Calculated properties

Calculations on a P atom (in a molecule with no bond to the surface; bonded to 3 O and C) of intact adsorbed BuPO3H2 on hydroxylated α-Al2O3(0001) slab carrying 15.3 bridging OH groups per square nanometer of surface (surface coverage 0.73 nm⁻²) with HSE06 ΔSCF on r2SCAN+rVV10 geometries (remark: not checked against measurements) yield a core-level P 2p3/2 binding-energy shift (relative to P bonded to 3 O and C in gaseous BuPO3H2) of -1.71 eV.
Calculations on a P atom (bonded to 3 O and C) of intact adsorbed BuPO3H2 on bare Ru(0001) (coverage 0.63 per nm²) with r2SCAN ΔSCF on r2SCAN+rVV10 geometries (remark: not checked against measurements) yield a core-level P 2p3/2 binding-energy shift (relative to P bonded to 3 O and C in gaseous BuPO3H2, after adding the adsorbate-free surface's work function) of -0.28 eV, an initial-state part of the P 2p3/2 shift (relative to P bonded to 3 O and C in gaseous BuPO3H2, after adding the adsorbate-free surface's work function) of 1.83 eV and a final-state (screening) part of the P 2p3/2 shift (relative to P bonded to 3 O and C in gaseous BuPO3H2, after adding the adsorbate-free surface's work function) of -2.11 eV.